{"compound": "La-Ni-Ga compound LaNi2Ga5", "space_group": "Immm, #71", "method": "PBEsol", "bulk modulus B [GPa]": 102}
{"compound": "cadmium mercury selenide (CdHg2Se3)", "space_group": "Cmc21, #36", "method": "PBEsol", "bulk modulus B [GPa]": 51}
{"compound": "Ni2PtPdFe4Mn4", "space_group": "Cm, #8", "method": "MACE-MPA-0 (machine-learned potential)", "bulk modulus B [GPa]": 128}
{"compound": "YSO", "space_group": "Cmce, #64", "method": "PBEsol", "bulk modulus B [GPa]": 111}